DFT results

compound, space group, theory, result
ordered LuMg0.5Cd1.5, Pmm2, r2SCAN+rVV10, energy width of the hyperbolic regime 0.00 eV; chroma 8; lightness in CIE L*a*b* colour space 76; red–green coordinate a* 8; CIELAB b* -1; minimum ħω_p over polarizations 4.68 eV
Mg2Pd, I4/mmm, r²SCAN, volume 17.8 Å^3/atom
YNi2GeP, I4mm, "phonons alone in r2SCAN, at 300 K", "electron λ_mfp (300 K, r2SCAN) 8.0 nm"
Rb2Ti3O7, R-3m, "PBEsol, of the electrons alone, at long wavelengths", RI 2.058; birefringence δ 0.120